First-principles data

At the DFT (PBEsol) level, AgCd2AlTe4 (Pmm2) shows a near-Fermi-level density of states (DOS, window half-width ≈ 0.4 eV) of 0.044 states/eV per atom.

According to DFT (PBE), MnAuNiIn (No. 216) has a near-Fermi-level density of states (DOS, window half-width ≈ 0.4 eV) of 0.561 states/eV per atom, a spin polarisation of the electronic states near the Fermi level of -28.61 % and a maximum local spin moment of 3.606 μ_B.